DFT results

aqueous conversion of [ReO3(H3SiO4)(H2O)2] (distorted octahedral, singlet, ligand bound by 1 O, protonated at O ×3) to [ReO3(H3SiO4)] (tetrahedral, singlet, ligand bound by 1 O, protonated at O ×3), balanced by liquid water; ligand, in any protonation state: silicate by r2SCAN-D4/SMD//B3LYP-D4 with no outer waters (remark: not checked against measurements) -> ΔG°(25 °C) -12.9 kJ mol⁻¹